DFT results

Calculations on WC-type molybdenum phosphide (11-20) (9.7 Å thick film) with DFT-PBEsol (remark: doubtful: it includes the strain energy of another functional's geometry) yield a surface energy of 2.70 J/m². Calculations on the (010) surface of YInScAlN4 (Cm) (8.8 Å film) with DFT-PBE yield a surface energy of 1.07 J/m². Calculations on the (001) surface of B20 NiSi (P213) (11.2 Å film) with MACE-MPA-0 (machine-learned potential) yield a surface energy of 1.24 J/m². With DFT-r2SCAN, we obtain for the (110) surface of LaIrP (I41md) (8.7 Å film) a surface energy of 1.13 J/m². With MACE-MPA-0 (machine-learned potential), we obtain for ZnCdO2 (110) (P4/mmm) (11.5 Å thick film) a surface energy of 0.36 J/m². With DFT-r2SCAN, we obtain for PtCoO2 (11-20) (R-3m) (5.6 Å thick film) (remark: doubtful: it includes the strain energy of another functional's geometry) a surface energy of 2.01 J/m². Calculations on InAl2PAs2 (100) (Imm2) (8.2 Å thick film) with PBE+D4 (remark: doubtful: it includes the strain energy of another functional's geometry) yield a surface energy of 0.87 J/m². With PET-MAD-S 1.6 (machine-learned potential), we obtain for CaCdZnSb2 (11-20) (P3m1) (4.5 Å thick film) a surface energy of 0.52 J/m². Calculations on the (001) surface of Al2Cu (C2/m) (18.0 Å film) with DFT-PBEsol (remark: doubtful: it includes the strain energy of another functional's geometry) yield a surface energy of 0.92 J/m². Calculations on Zn5S2Se2Te (100) (Imm2) (8.0 Å thick film) with DFT-PBE (remark: doubtful: it includes the strain energy of another functional's geometry) yield a surface energy of 0.38 J/m². With DFT-r2SCAN, we obtain for In5As3Sb2 (100) (I-4m2) (6.7 Å thick film) a surface energy of 0.54 J/m². Calculations on the (100) surface of CoB (Pnma) (10.2 Å film) with PET-OMat-S (machine-learned potential) yield a surface energy of 2.86 J/m².